DFT results

Within vdW-DF3-opt1, IrNaS2 (R-3m) is found to have an electron effective mass of 0.36 m_0.

Within HSE06, cubic Li3Sb (shear strain of +3.6% between the [110] and [001] directions) is found to have a calculated band gap E_g of 1.09 eV. When unstrained Li3Sb (β, Fm-3m) is measured, the band gap is 1.25 eV.